First-principles data

When Fe<sub>2</sub>La<sub>2</sub>Si<sub>2</sub>B in C2/m is calculated with r2SCAN (remark: metallic, and in good metals electrons carry most of the heat), the bulk-to-shear modulus ratio is 1.57, the longitudinal acoustic velocity is 4.85 km s⁻¹, the transverse speed of sound is 2.85 km s⁻¹, the Debye sound velocity v<sub>D</sub> is 3.16 km s⁻¹, the T<sub>Debye</sub> is 354 K and the minimum lattice thermal conductivity is 0.84 W/(m K).